Simulation summary

MgInRhO4 (P4122) by r²SCAN → shear modulus 52.5 GPa, Young's modulus 143 GPa, Poisson ratio 0.36, density 6.23 g/cm³, hydrostatic bulk modulus 177 GPa, universal anisotropy index 0.77
MgZrInAl (Pmmm) by r²SCAN → shear modulus 63.6 GPa, Young's modulus 153 GPa, Poisson ratio 0.20, density 5.39 g/cm³, hydrostatic bulk modulus 86.4 GPa, universal anisotropy index 0.06
La2Ti3O9 (P-1) by r²SCAN → shear modulus 39.2 GPa, Young's modulus 107 GPa, Poisson ratio 0.36, density 5.07 g/cm³, hydrostatic bulk modulus 127 GPa, universal anisotropy index 1.6
NbSe4 (P4/mcc) by r²SCAN → shear modulus 40.1 GPa, Young's modulus 97.3 GPa, Poisson ratio 0.21, density 5.95 g/cm³, hydrostatic bulk modulus 56.2 GPa, universal anisotropy index 0.45
Mg2HgZnSe4 (I-42m) by r2SCAN+rVV10 → shear modulus 18.2 GPa, Young's modulus 49.3 GPa, Poisson ratio 0.35, density 5.09 g/cm³, hydrostatic bulk modulus 54.9 GPa, universal anisotropy index 1.1
Ca2Pt4CuGa3 (P-4m2) by r²SCAN → shear modulus 33.5 GPa, Young's modulus 92.0 GPa, Poisson ratio 0.37, density 10.3 g/cm³, hydrostatic bulk modulus 120 GPa, universal anisotropy index 0.31
La6SbS5 (C2/m) by r2SCAN+rVV10 → shear modulus 42.0 GPa, Young's modulus 107 GPa, Poisson ratio 0.28, density 5.76 g/cm³, hydrostatic bulk modulus 79.8 GPa, universal anisotropy index 2.0
Er2Cu(SO4)2(TeO3)2 (P-1) by r²SCAN → shear modulus 38.1 GPa, Young's modulus 94.8 GPa, Poisson ratio 0.24, density 5.69 g/cm³, hydrostatic bulk modulus 60.6 GPa, universal anisotropy index 0.64
Na4Ni(P2O7)F2 (Imma) by r2SCAN+U → shear modulus 31.7 GPa, Young's modulus 80.5 GPa, Poisson ratio 0.27, density 2.95 g/cm³, hydrostatic bulk modulus 57.9 GPa, universal anisotropy index 0.14
Zn5In (C2/m) by r²SCAN → shear modulus 16.4 GPa, Young's modulus 44.4 GPa, Poisson ratio 0.36, density 7.13 g/cm³, hydrostatic bulk modulus 37.6 GPa, universal anisotropy index 10
Ca2AgAu2 (Immm) by r²SCAN → shear modulus 22.4 GPa, Young's modulus 59.9 GPa, Poisson ratio 0.34, density 8.23 g/cm³, hydrostatic bulk modulus 61.0 GPa, universal anisotropy index 0.65
Pd2Zn3 (R-3m) by r²SCAN → shear modulus 40.3 GPa, Young's modulus 110 GPa, Poisson ratio 0.37, density 9.67 g/cm³, hydrostatic bulk modulus 137 GPa, universal anisotropy index 6.4
NaNb3O8 (Ibam) by r²SCAN → shear modulus 52.9 GPa, Young's modulus 145 GPa, Poisson ratio 0.37, density 5.33 g/cm³, hydrostatic bulk modulus 186 GPa, universal anisotropy index 4.7
ullmannite-type BiIrSe by r²SCAN → shear modulus 76.4 GPa, Young's modulus 191 GPa, Poisson ratio 0.25, density 12.5 g/cm³, hydrostatic bulk modulus 128 GPa, universal anisotropy index 0.14 [observed: density 12.82 g/cm³ (pyrite type, 298 K, ordered, X-ray density)]
NiMoO4 (Cmcm) by r2SCAN+U → shear modulus 45.8 GPa, Young's modulus 114 GPa, Poisson ratio 0.25, density 4.77 g/cm³, hydrostatic bulk modulus 70.6 GPa, universal anisotropy index 0.40
Mn4GaAl5 (C2/m) by r²SCAN → shear modulus 67.6 GPa, Young's modulus 163 GPa, Poisson ratio 0.20, density 4.66 g/cm³, hydrostatic bulk modulus 91.5 GPa, universal anisotropy index 0.23
Ba3Zn2Bi2Sb2 (C2/m) by r2SCAN+rVV10 → shear modulus 20.5 GPa, Young's modulus 51.4 GPa, Poisson ratio 0.26, density 6.54 g/cm³, hydrostatic bulk modulus 34.8 GPa, universal anisotropy index 0.58
Ca2LaNi2 (C2/c) by r²SCAN → shear modulus 13.1 GPa, Young's modulus 34.6 GPa, Poisson ratio 0.32, density 4.33 g/cm³, hydrostatic bulk modulus 28.5 GPa, universal anisotropy index 1.9
Sr4RhGa3 (Pmm2) by r²SCAN → shear modulus 19.1 GPa, Young's modulus 48.4 GPa, Poisson ratio 0.27, density 4.61 g/cm³, hydrostatic bulk modulus 33.8 GPa, universal anisotropy index 0.70
Zr3RhCu2Al3 (P-62m) by r²SCAN → shear modulus 68.2 GPa, Young's modulus 176 GPa, Poisson ratio 0.29, density 6.43 g/cm³, hydrostatic bulk modulus 140 GPa, universal anisotropy index 0.89
CuNi2IrO6 (R3) by r2SCAN+U → shear modulus 71.5 GPa, Young's modulus 190 GPa, Poisson ratio 0.33, density 7.78 g/cm³, hydrostatic bulk modulus 184 GPa, universal anisotropy index 0.28
La2Cu3Si3 (Amm2) by r²SCAN → shear modulus 61.0 GPa, Young's modulus 152 GPa, Poisson ratio 0.25, density 6.14 g/cm³, hydrostatic bulk modulus 100 GPa, universal anisotropy index 0.12
Mg2FeTa2O8 (C2/c) by r2SCAN+U → shear modulus 65.3 GPa, Young's modulus 171 GPa, Poisson ratio 0.31, density 6.74 g/cm³, hydrostatic bulk modulus 142 GPa, universal anisotropy index 0.39
MnPd5Al (P4/mmm) by r²SCAN → shear modulus 47.4 GPa, Young's modulus 129 GPa, Poisson ratio 0.36, density 9.44 g/cm³, hydrostatic bulk modulus 149 GPa, universal anisotropy index 1.3
TiNb2Se2S4 (R3m) by r2SCAN+rVV10 → shear modulus 24.6 GPa, Young's modulus 62.9 GPa, Poisson ratio 0.28, density 4.65 g/cm³, hydrostatic bulk modulus 36.1 GPa, universal anisotropy index 6.7
Ti3VNi2 (Pmma) by r²SCAN → shear modulus 36.3 GPa, Young's modulus 101 GPa, Poisson ratio 0.39, density 6.14 g/cm³, hydrostatic bulk modulus 146 GPa, universal anisotropy index 2.4
Cu2HgSnTe2Se2 (C2) by r2SCAN+rVV10 → shear modulus 20.5 GPa, Young's modulus 54.8 GPa, Poisson ratio 0.34, density 6.63 g/cm³, hydrostatic bulk modulus 57.1 GPa, universal anisotropy index 0.91
La3CuAu2In3 (P-62m) by r²SCAN → shear modulus 28.9 GPa, Young's modulus 76.7 GPa, Poisson ratio 0.33, density 9.04 g/cm³, hydrostatic bulk modulus 72.3 GPa, universal anisotropy index 1.5
MnTaVO6 (P-31c) by r2SCAN+U → shear modulus 66.1 GPa, Young's modulus 170 GPa, Poisson ratio 0.29, density 6.34 g/cm³, hydrostatic bulk modulus 120 GPa, universal anisotropy index 0.74
Mg2As2O5 (P-1) by r²SCAN → shear modulus 34.4 GPa, Young's modulus 85.6 GPa, Poisson ratio 0.24, density 3.92 g/cm³, hydrostatic bulk modulus 48.7 GPa, universal anisotropy index 1.3
Zr3RuRh2Ga3 (P-62m) by r²SCAN → shear modulus 62.3 GPa, Young's modulus 166 GPa, Poisson ratio 0.33, density 8.68 g/cm³, hydrostatic bulk modulus 162 GPa, universal anisotropy index 0.20
SrCuNiF6 (C2) by r2SCAN+U → shear modulus 24.4 GPa, Young's modulus 65.8 GPa, Poisson ratio 0.35, density 4.27 g/cm³, hydrostatic bulk modulus 71.4 GPa, universal anisotropy index 1.7